Sn5Ge3Si4 [P1], neutral Si vacancy (next to 1 Si and 3 Sn), 24-atom cell, from the pure elements by HSE06 (remark: doubtful: it includes the strain energy of another functional's geometry) -> energy of formation 2.09 eV
Pd3 Pt1 Zn2 [P4/mmm] by PET-OMat-S (machine-learned potential) -> elastic stiffness coefficient c44 83.64 GPa, polycrystalline Poisson's ratio ν (Hill average) 0.352, longitudinal sound speed in the polycrystalline material 4.354 km/s, vt (polycrystal) 2.082 km/s, elastic Debye temperature θD 284.3 K
Al12 Ga3 Zn1 [P4/mmm], V_Al⁰ defect (site 2 of 5), 32-atom host supercell by PBEsol -> electronic density of states near the Fermi level (within about 0.4 eV) 0.410 states/eV per atom
Mo2 Nb1 S1 Se5 [Cm], 2D sheet, number of layers: 1 by r2SCAN+rVV10 -> electronic density of states near the Fermi level (within about 0.2 eV) 0.374 states/eV per atom
Cs₃HSe₂O₈ phase III by PBEsol -> GH 7.94 GPa, aggregate Young's modulus Y (VRH) 20.76 GPa, polycrystalline Poisson's ratio ν (Hill average) 0.308, longitudinal sound speed in the polycrystalline material 2.605 km/s, vt (polycrystal) 1.373 km/s, elastic Debye temperature θD 170.3 K
Al2 Cu5 [R-3m], (0001) slab, film thickness 14.3 Å by MACE-MPA-0 (machine-learned potential) -> surface energy γ 1.30 J m⁻²
Mg2BrI3 [Pm], neutral I vacancy (site 3 of 3), 24-atom cell by optB88-vdW -> M_tot per cell 1 Bohr magnetons, maximum site-projected spin moment 0.039 Bohr magnetons
Mg4In2N [I41/amd] by MACE-MPA-0 (machine-learned potential) -> min. optical phonon freq. at Γ (imag. as negative) 58.19 cm⁻¹
Al3 In1 Pt4 Ta4 [P-43m] by HSE06 -> electron effective mass 0.22 m_0
Li2SrSnSe4 [I-42m], (100) surface, 3.5 Å film by PBEsol+D3(BJ) -> calculated Eg^dir 2.085 eV
Si1 Y3 [Pnma], (010) slab, film thickness 9.0 Å by r2SCAN+SOC -> electronic density of states near the Fermi level (within about 0.2 eV) 1.089 states/eV per atom
Ag6 Ca1 La2 [P6/mmm], Zr_La defect, substituted fraction x = 1/6 by HSE06 -> electronic density of states near the Fermi level (within about 0.4 eV) 0.581 states/eV per atom
Mo2 Si3 Ta2 W1 [C2/c], Ti_Ta defect, substituted fraction x = 1/8 by r²SCAN -> electronic density of states near the Fermi level (within about 0.4 eV) 0.473 states/eV per atom
Co1 Mg1 Sc2 [P4/mmm], (110) slab, film thickness 6.6 Å by PBEsol -> magnetic moment per atom 0.00 μB per atom
Sn6SiO8 [F-43m], Fe substituting for Si, 1 in 4 by PBEsol -> substitution energy E_sub 5.15 eV
LaAu2, (110) film, about 8 Å thick, with Ag for the outermost Au by BEEF-vdW -> electron work function 3.52 eV
Cu5AuSn2 [Amm2] by r²SCAN -> electronic density of states near the Fermi level (within about 0.4 eV) 0.258 states/eV per atom
Au2 S1 Se5 Th2 Tl2 [Amm2] by PBEsol -> formation energy -1.01 eV atom⁻¹
Al1 Nb2 Ru6 Ti3 [Pmm2], V_Nb⁰ defect (site 1 of 2), supercell size: 24 atoms, reference: pure elements by HSE06 (remark: doubtful: it includes the strain energy of another functional's geometry) -> energy of formation 3.03 eV
Bi1 Cs2 F6 [Fm-3m], (111) slab, film thickness 21.5 Å by HSE06 -> electron work function 5.85 eV
hexagonal close-packed ruthenium, Mn_Ru defect, substituted fraction x = 1/36 by PBEsol -> substitution energy E_sub -0.01 eV
Ga3 Lu5 O1 [Fmmm], V_Lu⁰ defect (4-fold site), supercell size: 36 atoms, reference: pure elements by SevenNet-0 (machine-learned potential) -> energy of formation 1.39 eV
Mo7Ni [Im-3m], neutral Ni vacancy, 32-atom cell by TM (remark: doubtful: the average over energy may be far from the value at the Fermi level itself, and can even change the other way) -> electronic density of states near the Fermi level (within about 0.4 eV) 0.864 states/eV per atom
Ag1 Ba5 [P4/mmm], (110) slab, film thickness 11.7 Å by PET-MAD-S 1.6 (machine-learned potential) -> surface energy γ 0.32 J m⁻²
Ca2 N2 Rh1 [I4/mmm], (001) slab, film thickness 12.2 Å by HSEsol -> electronic density of states near the Fermi level (within about 0.2 eV) 0.528 states/eV per atom
SrHf14Si9 [P1], far pair by r2SCAN+SOC -> electronic density of states near the Fermi level (within about 0.4 eV) 0.509 states/eV per atom
Ga1 In1 P2 [P4/mmm] by MN12-SX (remark: doubtful: the k-mesh, or the interpolation on it, may be too coarse) -> electronic density of states near the Fermi level (within about 0.4 eV) 0.411 states/eV per atom
Hf1 Pt1 Sc1 [Pnma] by HISS -> electronic density of states near the Fermi level (within about 0.4 eV) 0.379 states/eV per atom
Co2 Ir1 Ti3 [P-3m1], Rh_Co defect (site 2 of 3), substituted fraction x = 1/12 by PBEsol -> electronic density of states near the Fermi level (within about 0.4 eV) 0.999 states/eV per atom, DOS spin polarization near EF 9.74 %, M_tot per cell 13.82 Bohr magnetons, maximum site-projected spin moment 1.268 Bohr magnetons
Ag9 Bi1 In2 [P4/mmm], Cᵢ⁰ defect, 24-atom host supercell by r2SCAN+D4 -> electronic density of states near the Fermi level (within about 0.4 eV) 0.266 states/eV per atom
Cu1 Pd1 Te4 [P2/m] by HSE12s -> electronic density of states near the Fermi level (within about 0.4 eV) 0.453 states/eV per atom
Pb6SSe3Te2 [Pmm2] by HSE06 -> calculated maximum bandgap in the neighbourhood of the Fermi energy 0.767 eV, calculated HOMO-LUMO energy gap ΔEHL 0.767 eV